First-principles data

Crystal & Symmetry & Case & Theory & Remark & Result \\
\hline
sapphire (Al$_2$O$_3$) & - & Mg$_{\mathrm{Al}}$-Si$_{\mathrm{Al}}$ associate, charge -1, spin 1/2, about C1 symmetry, nucleus: O with 1 Si at 1.74 Å and 3 Al at 1.87 to 2.12 Å, 1.74 Å from the atom with the most spin & r2SCAN on HSE06 geometries & this charge is never the stable one & ¹⁷O NQCC -3.05 MHz; Voronoi atomic spin population ρ 0.053 electrons \\
Hf$_{0.5}$Zr$_{0.5}$O$_2$ with the monoclinic P21/c structure and dual cation substitution by Mg (3.12%) and Ta (6.25%) & - & stress-free, one quasi-random Zr15Hf14Ta2MgO64 cell & r2SCAN+rVV10 & - & crystallographic density 7.964 g/cm^3; effective polar phonon frequency 345 1/cm \\
Si(001)-2×1 with all other surface sites capped by H & - & band of the wag of GeH2 bonded to two Ge (one mode per cell) at the reacting site after the step Ge2H6(g) → Ge2H5* + H* (at the two atoms of one dimer (bare Ge and bare Ge)), 2.4 nm² cell & r2SCAN+rVV10 & not checked against measurements; the product may have lower forms & integrated IR absorption intensity per cell, polarised along the surface normal 34 km/mol \\
hydroxylated monoclinic HfO2(-111), with 2.3 terminal OH and 2.3 bridging OH per nm² & - & C atom (bonded to H and 2 C; one of 5 alike) of intact adsorbed PhSH, coverage 0.76 per nm² & r2SCAN ΔSCF on r2SCAN+rVV10 geometries & not checked against measurements & core-level C 1s binding-energy shift (relative to C bonded to H and 2 C in gaseous PhSH, a mean over 5 such atoms) -0.53 eV; initial-state part of the C 1s shift (relative to C bonded to H and 2 C in gaseous PhSH, a mean over 5 such atoms) 0.42 eV; final-state (screening) part of the C 1s shift (relative to C bonded to H and 2 C in gaseous PhSH, a mean over 5 such atoms) -0.95 eV \\
InAs & F$\bar{4}$3m, #216 & in compression along [100], other stresses relaxed & DFT (r2SCAN) & - & lateral strain normal to both the load axis and [010] at 0.8% axial compression 0.3 %; lateral strain normal to both the load axis and [010] at 2% axial compression 0.7 %; lateral strain normal to both the load axis and [010] at 4% axial compression 1.5 %; lateral strain normal to both the load axis and [010] at 6% axial compression 2.3 %; lateral strain normal to both the load axis and [010] at 8% axial compression 3.1 %; lateral strain normal to both the load axis and [010] at 10% axial compression 3.9 % \\
Ge(100)-(2×1), with one H on each dimer atom & - & etch step (*Ge)2(*GeH)Ge(NH2) + HCl(g) → (*Ge)2GeCl(NH2) + *GeH2 (HCl breaking the Ge-Ge dimer bond), 1.28 nm² cell & transition-state theory on HSE06-D3(BJ)//r2SCAN+rVV10 & r2SCAN+rVV10 missed its lab check on barriers; a higher saddle may lie on the way & log10 of the reaction rate per free site in s⁻¹ from the gas phase at 1 Torr and 250 °C -5.6; log10 of the reaction rate per free site in s⁻¹ from the gas phase at 1 Torr and 600 °C -2.2 \\
gas-phase abstraction by F from Rh(N,N'-dimethylacetamidinate)(CO)$_2$, giving Rh(CH$_3$NC(CH$_3$)NCH$_2$)(CO)$_2$ + HF & - & Me-amd: N,N'-dimethylacetamidinate & PBE0-D3(BJ)//ωB97X-D3(BJ) & the same calculation in ωB97M-V missed its lab check on activation energies; a lower saddle may exist & 298 K activation enthalpy for the doublet channel measured from the separated-reactant asymptote -130.0 kJ mol⁻¹ \\
gaseous ReO(NH2) & - & name: amidooxorhenium & binary-encounter-Bethe (BEB) theory on G0W0 levels//ωB97X-D3(BJ) & not checked against measurements & Maxwell-averaged electron ionisation rate coefficient ⟨σv⟩ at T$_e$ = 2 eV 7e-16 m³/s; Maxwell-averaged electron ionisation rate coefficient ⟨σv⟩ at T$_e$ = 3 eV 4e-15 m³/s; Maxwell-averaged electron ionisation rate coefficient ⟨σv⟩ at T$_e$ = 5 eV 2e-14 m³/s; Maxwell-averaged electron ionisation rate coefficient ⟨σv⟩ at T$_e$ = 10 eV 8.5e-14 m³/s \\
AlAs & F$\bar{4}$3m, #216 & in tension along [221], other stresses relaxed & DFT (r2SCAN) & - & true tensile stress at 1% strain 1.27 GPa; true tensile stress at 2.5% strain 3.12 GPa; true tensile stress at 5% strain 5.98 GPa; true tensile stress at 7.5% strain 8.52 GPa; true tensile stress at 10% strain 10.7 GPa; true tensile stress at 12.5% strain 12.5 GPa \\
rutile GeO2 (P42/mnm) with Mo on 2.08% of the Ge sites (7.5×10²⁰ cm⁻³) & - & periodic array of neutral dopants, at the undoped r2SCAN lattice, no spin-orbit coupling & DFT (r2SCAN) & not checked against measurements & calculated average energy above E$_V$ of the second-lowest majority-spin defect band in the gap 2.00 eV; calculated second-lowest majority-spin in-gap impurity band bottom above the VBM 1.99 eV; calculated E$_{top}$ of the second-lowest majority-spin gap impurity band, referenced to E$_V$ 2.00 eV; filling fraction of the second-lowest in-gap impurity band in the majority-spin channel 100 %; share on Mo of the second-lowest majority-spin impurity band in the gap 70 %; projection of the second-lowest majority-spin in-gap impurity band onto the atoms adjacent to Mo 21 % \\
hydroxylated (010) surface of β-Ga$_2$O$_3$ with OH densities of 5.8 nm⁻² (terminal) and 5.8 nm⁻² (bridging) & - & N atom (in C11H25HfN3; bonded to H, 2 C and Hf; donating an H bond to O) of reacted HfCp(NMe2)3 (turned into C11H25HfN3 (with H2 from the slab, on O)), coverage 0.73 per nm² & PBEsol ΔSCF on r2SCAN+rVV10 geometries & not checked against measurements; other products may be lower & nitrogen 1s core-electron binding-energy shift relative to N bonded to 2 C and Hf in gaseous HfCp(NMe2)3, averaged over 3 such atoms 1.85 eV \\
cyclo[C(CH$_3$)(O)CHCHCHCH](ads) → MeCp(ads) + O(ads) on Pt(111) & - & - & rev-vdW-DF2 & - & C-O bond length in the transition state (breaking bond) 1.97 angstrom; absolute value of the transition-state imaginary frequency, frozen slab 356 1/cm; net QTAIM charge on the adsorbate in the transition state -0.40 e; zero-point energy contribution to the forward activation barrier -0.06 eV \\
V_O + NH complex near the a-SiO$_2$/a-InGaZnO$_4$ interface & - & 2.2 Å into the amorphous InGaZnO4 from interface 1 & TASK & one site in one model; one charge is only metastable; the glass itself may hold the carrier; the same calculation in HSE06 missed its lab check & +1/0 CTL referenced to the VBM of amorphous InGaZnO$_4$ -0.07 eV \\
a-GaZnO (Ga:Zn = 5:1) & - & Zn atom (bonded to 4 O at 1.96 to 2.00 Å), defect-free, quenched sample 5 & DFT (r2SCAN) & such values missed their lab check; a learned potential made the glass & C_Q(⁶⁷Zn) -8.5 MHz; quadrupolar asymmetry 0.35 \\
InGaZnO$_4$ (amorphous, surface OH: 6.9 nm⁻²) & - & band of the Si-H stretch of SiH3 bonded to O (the 3rd highest in wavenumber of 3 such; one mode per cell) at the reacting site before the step O-SiH3* + H2O → O-SiH2(OH)* + H2 (earlier: SiH3(NiPr2) binds at O-H and loses NiPr2 as HNiPr2), 1.2 nm² cell & DFT-PBEsol & not checked against measurements; one small patch, and a learned potential made the glass & integrated IR absorption intensity per cell, polarised along the surface normal 0.1 km/mol \\
aqueous-phase scission of the gallium–oxygen bond in Ga(OH)F(H$_2$O)-OGa(OH)$_2$(H$_2$O) (a molecular model for Ga$_2$O$_3$) by H$_2$O$_2$ (whose oxygen–oxygen bond stays intact) & - & 3 further explicit waters, etchant at 1 mol/L, a path on which the metal first binds the new group & r2SCAN-D4/SMD//B3LYP-D4 & this method missed its lab check; includes the metal's uptake of water; the metal may hold too few waters; forms with a further bridge, which can be much lower, were left out & ΔG of the product complex vs. separated reactants (25 °C) -6.0 kJ mol⁻¹ \\
clean (100) surface of TiN & - & C atom (in C4H10AlO; bonded to 3 H and Al) of the adsorbed product of the step AlMe2(OiPr) → AlMe(OiPr)* + Me*, coverage 0.86 per nm² & RPBE ΔSCF on r2SCAN+rVV10 geometries & not checked against measurements; the program warned about the relaxation's electronic state; the product may have lower forms; the hole is probably overscreened in this small cell & ΔBE (C 1s, adsorbate-free surface WF added) vs. C bonded to 3 H and Al in the gas-phase DMAI monomer, AlMe2(OiPr) -2.21 eV \\
NiAl & Pm$\bar{3}$m, #221 & hafnium atoms randomly occupying aluminum lattice sites, 11.8 per 100 lattice sites, or 24% of the Al sites & DFT-PBEsol & not fully relaxed & RMS atomic displacement from lattice sites 0.14 angstrom; ε₁,max over all cells, relative to the perfect crystal at equal volume, ±2 points 1.4 % \\
Ru(10$\bar{1}$0) with a terrace F density of 1.1 per nm² & - & etch step *RuO2 + *F → RuO2F(g) (the Ru is an adatom, and takes F from the terrace), 0.92 nm² cell & rev-vdW-DF2//r2SCAN+rVV10 & not checked against measurements; its electronic state is in doubt; r2SCAN+rVV10's magnetism here may be an artefact & kinetic barrier 0.70 eV; reverse activation barrier relative to the adsorbed products 0.22 eV \\
a-InZnO (In:Zn = 1:1) & - & In atom (neighbours O at 2.10, 2.11, 2.12, 2.15 and 2.17 Å; nearest metal Zn at 3.09 Å; 2.48 Å from the defect) at an O vacancy (charge +2; the missing O was bonded to 3 In and 1 Zn; nearest metals In at 2.0 Å, Zn at 2.2 Å, In at 2.4 Å, In at 2.5 Å and In at 3.5 Å) & r2SCAN ΔSCF & not checked against measurements; a learned potential made the glass; without the cell's charged background, about 0.2 eV higher per unit of positive charge & XPS chemical shift ΔE$_b$ of the In 3d level relative to its mean in the defect-free film 0.49 eV \\
orthorhombic (Pca2_1) ZrO$_2$(001) ferroelectric capacitor with Ti-terminated TiN(111) electrodes at zero bias & - & 8 cation planes thick, rock-salt TiN strained to fit the film, abrupt single-domain model, polarization counted from cubic fluorite, with 1/2 O added for each outermost cation at its top interface, polarized away from the top interface, at the interface that the polarization points toward & r2SCAN+rVV10 & not checked against measurements; the film reconstructed here & areal density of O(film)–Ti(electrode) contacts 22.5 per nm²; minimum O(film)–Ti(electrode) interatomic distance d$_{min}$ 2.01 angstrom; mean contact distance d(O_film–Ti_electrode) 2.15 angstrom; areal density of Zr(film)–Ti(electrode) contacts 22.5 per nm²; minimum Zr(film)–Ti(electrode) interatomic distance d$_{min}$ 2.74 angstrom; mean contact distance d(Zr_film–Ti_electrode) 3.20 angstrom \\
amorphous SiO2 with 4.1 OH per nm² & - & band of the bend of OH bonded to Si (mixed with the Si-O stretch of OH bonded to Si; motion of the slab's own bonds; one mode per cell) at the reacting site after the step O-H* + O-Ru(EtCp)* → (O)2Ru* + EtCpH (earlier: Ru(EtCp)(dmpd) binds at O-H and loses dmpd as Hdmpd; dmpd = 2,4-dimethylpentadienyl), 1.5 nm² cell & r2SCAN+rVV10 & such values missed their lab check in r2SCAN+rVV10; one small patch, and a learned potential made the glass; the product may have lower forms & band position (harmonic approximation) 836 1/cm \\
Ir substituting for one Cu atom in the first layer of the Cu(110) surface & - & - & rev-vdW-DF2 & - & h_Ir above the clean-surface top atomic plane 0.01 angstrom; off-site displacement of Ir 0.01 angstrom; minimum Ir–Cu interatomic distance 2.50 angstrom; Bader net atomic charge Q(Ir) -0.50 e; largest atomic displacement in the host lattice 0.06 angstrom \\
dissociation CH$_3$CH$_2$I* → CH$_2$CH$_2$I* + H* on the Mo(110) surface precovered with 1.1 toluene molecules per nm² & - & 1.75 nm² cell & RPBE//rev-vdW-DF2 & not checked against measurements; an adsorbed state may be short-lived & ΔE$_r$ (each adsorbed species calculated separately) 0.41 eV \\